First-principles data

r2SCAN+rVV10 gives an isolated slab with 2 metal-atom layers built from bulk ferroelectric Pca21 ZrO₂ in the (100) orientation (polar axis c, with 2 H2O taken up on each face per 26 Å² cell) (remark: not checked against measurements) an energy measured from the monoclinic (P21/c) bulk and a reservoir of free H₂O at 0 K of -43.9 meV per cation and an energy of the parent bulk crystal relative to the bulk monoclinic (P21/c) phase of 34.8 meV per cation.

ωB97M-V//r2SCAN+rVV10 gives the reaction [C5H7O2]* + RuCpEt(CO)2 → [C5H7O2]Ru(C5H5)Et(CO)* + CO (RuCpEt(CO)2 = dicarbonyl(cyclopentadienyl)(ethyl)ruthenium) at a full inhibitor layer of acetylacetone (enol) (bound by Hacac + NH2* → C5H7O2* + NH3; 3.4 per nm²), less one molecule per cell, on amorphous Si₃N₄, surface groups: 4.3 NH₂/nm² + 4.3 NH/nm² (1.16 nm² cell) (remark: not checked against measurements; its edge-sharing tetrahedra may be unusually reactive; one patch of a glass that a learned potential made; the separated products may be too high; the slab has a lower form) a reaction energy from the separated reactants to the separated products of 0.80 eV.

HSE06-D3(BJ)//r2SCAN+rVV10 gives the reaction O-SiH2I* + H2O → O-SiH2(OH)* + HI (co-reactant's ligand exchange; following O-H* + SiH2I2 → O-SiH2I* + HI; the grafted Si is bonded to one O of the surface) on low-cristobalite SiO₂(101) with 4.9 single silanol groups per square nanometre (1.63 nm² cell) (remark: r2SCAN+rVV10 missed its lab check on barriers; the saddle covers only part of the step) an E_a from the adsorbed state of 0.60 eV, a relative energy of the transition state (zero = separated reactants) of -0.12 eV and a reverse barrier from an intermediate of 0.75 eV.

PBEsol at r2SCAN's lattice gives a nearest-neighbor Si_Ga–Zn_Ga pair in IGZO in No. 10 (Ga and Zn ordered in rows, charge 0, C1 symmetry, local vibrational mode: the 2nd highest of 4) (remark: its lab check passed, but had no case like this) a harmonic frequency ω of 835 cm⁻¹.

HSE06 on r2SCAN geometries gives an O atom (bonded to 1 In and 2 Ga at 1.85 to 2.11 Å) in amorphous indium gallium zinc oxide with an atomic ratio of In:Ga:Zn = 2:2:1 (defect-free, quenched sample 7) (remark: such values missed their lab check; a learned potential made the glass) a ¹⁷O quadrupole coupling constant (C_Q) of 4.84 MHz.

r2SCAN+rVV10 gives a surface O atom (bonded to 2 Hf, and to Hf of the adsorbate; 0.7 Å below the adsorbate-free surface's top heavy atom) beside the adsorbed product of the step O-H* + O-Hf(NEtMe)3* → (O)2Hf(NEtMe)2* + HNEtMe (earlier: Hf(NEtMe)4 binds at O-H and loses NEtMe as HNEtMe) on hydroxylated monoclinic HfO2(-111), with 2.3 terminal OH and 2.3 bridging OH per nm² (coverage 0.76 per nm²) (remark: the product may have lower forms) a d_min(O–Hf) of 2.08 Å, a longest O–Hf bond length of 2.12 Å and an O(surface)-Hf(adsorbate) bond distance of 2.07 Å.

HSE06 predicts that interstitial H in a non-crystalline In-Ga-Zn mixed oxide (In:Ga:Zn = 4:2:3 by moles of metal) (168-atom sample no. 5, Fermi level at the conduction band minimum, against ½H2) (remark: a learned potential made the glass; not checked against measurements; the trap may ionise in a larger cell; includes a lasting rearrangement of the glass) has a lowest formation energy over all sites for a hydroxyl next to two trapped electrons at charge -1 of 0.38 eV.

r2SCAN+rVV10 predicts that a rearranged model of amorphous Al₂O₃ with OH termination in which fluorine replaces 3.6 OH groups per square nanometer (1.11 nm² cell) (remark: a rebuilt layer, which a real surface needn't reach; one patch of a glass that a learned potential made) has a number of cleaved back bonds in the supercell of 2.

PBEsol gives antipolar orthorhombic (Pbca) HfO2 with Al on 6.25% of the cation sites and compensating vacancies on 1.56% of the O sites (clamped to the polar phase's (111) plane at +1% biaxial strain, in its own lowest orientation, one quasi-random Hf30Al2O63 cell) (remark: not checked against measurements) an energy relative to the polar orthorhombic Pca2_1 film of 3.2 meV per formula unit.

r2SCAN molecular dynamics predicts that one impact of a neutral 8 eV He atom on clean W(100) surface (incident along the normal, on a line that passes 0.93 Å from W at the top and 1.44 Å from W 1.5 Å below the top, slab at 0 K) (remark: not checked against measurements; one trajectory, not a mean) has a number of ruptured substrate bonds in the final configuration of 0.00.

ωB97X-D3(BJ) predicts that gaseous InF(NH2) (name: amidofluoroindium) has a Hirshfeld charge on In of 0.56 e, a Hirshfeld charge on F of -0.39 e, a q_Hirshfeld(NH2 ligand) of -0.18 e, a Hirshfeld spin density on In of 0.70, a Hirshfeld spin density on F of 0.08 and a Hirshfeld spin on NH2 of 0.22.

r2SCAN+rVV10 gives the band of the Ge-H stretch of GeH2 bonded to two Si (the lower in wavenumber of 2 such; one mode per cell) at the reacting site before the step H* + H* → H2(g) (with both atoms from the first of two neighbouring top atoms that aren't dimerised (SiH-H and GeH-H); each site atom also has an outer H) on H-covered Si(001)-2×1 (2.4 nm² cell) a harmonic frequency ω of 2083 cm⁻¹, a 0→1 transition wavenumber (Morse oscillator estimate) of 2004 cm⁻¹ and a harmonic wavenumber after deuteration (H → D) of 1481 cm⁻¹.

r2SCAN gives the Hᵢ defect in rhodium silicide in No. 62 (most stable site, H next to 3 Rh and 3 Si) a lowest of the three local vibrational mode energies of H (host atoms fixed) of 87 meV, a second-lowest of the three local vibrational mode energies of H (host atoms fixed) of 113 meV and a highest vibrational mode energy ħω of H (host atoms fixed) of 123 meV.

PBEsol + Landauer transport gives C at the Σ5 (310)[001] symmetric tilt grain boundary in fcc Rh (interstitial, 4.38 solute atoms per nm²) (remark: the same calculation in r2SCAN missed its lab check on pure metals' clean boundaries; the solute changed the boundary's structure; may not be converged) an added area-specific resistance vs. the undoped boundary of 0.075 fΩ m², a RA of 0.619 fΩ m², a mean electron reflection probability of 59.2 % and a conductance per area from the Landauer formula of 0.9572 ×10¹⁵ S/m².

r2SCAN on HSE06 geometries gives the Cu_Si defect in zinc blende SiGe in No. 216 (an ordered alloy, charge -2, spin 1/2, about Cs symmetry, nucleus: Ge with 4 Si at 2.40 to 2.41 Å, 3.99 Å from the atom with the most spin, mean of 2 alike) a spin-up minus spin-down electron count in the atom's Voronoi cell of 0.025 electrons.

RPBE gives the (21-32) TB in WC-type MoP (remark: not checked against measurements) a grain-boundary energy, γ_GB of 1.773 J/m2.

transition-state theory on PBE0-D3(BJ) on r2SCAN+rVV10 geometries gives one Ar atom in amorphous sp²-bonded BN (remark: not checked against measurements; the glass is a bond-switching model; uncertain by an order of magnitude or more; a real film may be far more permeable; in some cells counted from a lower form of the glass, or one of the path's saddles is unconfirmed, so the barrier may be too low) a median log10 gas permeability over 5 cells (mol·m⁻¹·s⁻¹·Pa⁻¹, dilute limit, 25 °C) of -69.8, a median log10 gas permeability over 5 cells (mol·m⁻¹·s⁻¹·Pa⁻¹, dilute limit, 200 °C) of -49.2 and a median log10 gas permeability over 5 cells (mol·m⁻¹·s⁻¹·Pa⁻¹, dilute limit, 400 °C) of -38.7.

r2SCAN+rVV10 predicts that the reaction [C6H6N]* + MoCl5 → Cl* + [C6H6N]MoCl4 at a full inhibitor layer of aniline (bound by aniline + OH* → C6H6N* + H2O; 4.2 per nm²) on OH-covered Cu₂O(100) (5.6 bridging OH per nm²), a model for native Cu oxide (1.43 nm² cell) (remark: not checked against measurements; a surface atom is drawn up, over an unknown barrier; from a constrained structure, not a true saddle; its electronic state is in doubt) has a ΔE_TS (vs. separated reactants) of 0.96 eV.

r2SCAN on r2SCAN+rVV10 geometries gives a Cl atom (in Cl5Si2; bonded to Si; one of 5 alike) of reacted Si2Cl6 (split into Cl5Si2 (on Co) and Cl (on Co and Si)) on pristine CoSi₂(111) terminated by a complete Si–Co–Si triple layer (coverage 0.91 per nm²) (remark: other products may be lower; a charge-transfer final state, so the main line may lie higher) a final-state Bader charge of Cl, including the core-hole charge of -0.03 e and a change in adsorbate Bader electron population from the ground state to the core-hole state (overestimates electron transfer) of 0.57.

PBEsol on r2SCAN geometries gives an added magnesium atom in amorphous SiOₓ at x = 1.5 (Fermi level at mid-gap) (remark: not checked against measurements; the glass is a bond-switching model; no lower charge was tried) a most stable charge state of 0.00 e.

HSE06 (partly with r2SCAN force constants) + T-matrix and Boltzmann transport predicts that the Fe_Ga defect in gallium nitride (charge +1, 4 unpaired electrons, no free-carrier scattering, 1e20 defects/cm³) (remark: the same calculation in r2SCAN missed its lab check on dopants that give free carriers; the defect's scattering is probably a little low; leaves out scattering by the defect's spin or reorientation; from a small supercell, whose images affect the defect strongly) has an average defect scattering rate of 1 THz phonons from the force-constant difference alone of 0.083 ns⁻¹, an average defect scattering rate of 1.5 THz phonons from the force-constant difference alone of 0.42 ns⁻¹, an average defect scattering rate of 2 THz phonons from the force-constant difference alone of 1.3 ns⁻¹, an average defect scattering rate of 3 THz phonons from the force-constant difference alone of 5.9 ns⁻¹, an average defect scattering rate of 4 THz phonons from the force-constant difference alone of 15 ns⁻¹ and an average defect scattering rate of 6 THz phonons from the force-constant difference alone of 31 ns⁻¹.

r2SCAN + defect scattering theory predicts that the Ti_Ru defect in Al3 Ru2 in No. 139 (remark: not checked against measurements) has an isotropic average of the dilute-limit defect resistivity per at.% of 28.1 μΩ cm per at.%, a dρ_0,a/dc (c → 0) of 19.5 μΩ cm per at.% and a dilute-limit defect resistivity per at.% for current along c of 45.2 μΩ cm per at.%.

r2SCAN+rVV10//rev-vdW-DF2 predicts that NH₂ on Ni(111) (0.85 nm² cell) (remark: not checked against measurements; lies above a mixture of thinner and denser layers in rev-vdW-DF2) has an average formation energy per adsorbed species at 10.6 per square nanometre, relative to NH₃ and H₂ in the gas phase of -0.24 eV.

r2SCAN predicts that an In atom (bonded to 5 O; 3.20 Å from the defect) at interstitial H (charge -1; as a hydroxyl; nearest metals In at 2.4 Å, In at 2.5 Å, Ga at 2.6 Å, Zn at 2.7 Å and Zn at 2.8 Å) in amorphous In-Ga-Zn oxide (In:Ga:Zn = 3:1:2) (remark: not checked against measurements; a learned potential made the glass; metals trap two of the electrons, and in HSE06 such forms are almost never as stable as charge +1; without the cell's charged background, about 0.2 eV higher per unit of positive charge; with the core hole its sign may differ) has a ΔE_B(In 1s, initial state) with respect to the pristine-film In average of 0.43 eV and an In 1s binding energy shift without final-state effects, relative to the same atom in the absence of the defect of 0.04 eV.